First-principles data

Formula & Symmetry & Functional & Result & observed \\
\hline
Li3FeO4(O2) & P-4c2 & PBE & ρ 2.31 g cm⁻³; ΔE vs. competing phases 107 meV per atom; cohesive energy (E_coh) 4.12 eV atom⁻¹ & - \\
CoPtBe2 & Fm-3m & r2SCAN & ρ 11.42 g cm⁻³; total DOS at the Fermi energy 0.26 per eV per atom & - \\
Sr(ClO4)2 & C2/c & r²SCAN+rVV10 & ρ 3.50 g cm⁻³; cohesive energy (E_coh) 3.27 eV atom⁻¹ & Sr(ClO4)2 (phase not stated): density = 3 g/cm³ (298 K) \\
C2NS2Cl3 & P21/m & r²SCAN+rVV10 & ρ 2.08 g cm⁻³; ΔE vs. competing phases 187 meV per atom; cohesive energy (E_coh) 3.79 eV atom⁻¹ & - \\
KBa2InS4 & Cmc21 & r²SCAN+rVV10 & ρ 4.19 g cm⁻³; cohesive energy (E_coh) 4.29 eV atom⁻¹ & - \\
Cs2O & Fm-3m & r²SCAN+rVV10 & ρ 5.20 g cm⁻³; ΔE vs. competing phases 62 meV per atom; cohesive energy (E_coh) 2.60 eV atom⁻¹ & Cs2O (R-3m): cohesive energy = 173 kcal/mol (atomization energy per formula unit); Cs2O (hexagonal, R-3m): density = 4.65 g/cm³ (298 K) \\
BaAgF4 & Cmc21 & r2SCAN & ρ 5.28 g cm⁻³; ΔE vs. competing phases 20 meV per atom; cohesive energy (E_coh) 4.15 eV atom⁻¹ & - \\
IrAsI & P-3m1 & r²SCAN+D3 & ρ 9.12 g cm⁻³; ΔE vs. competing phases 152 meV per atom & - \\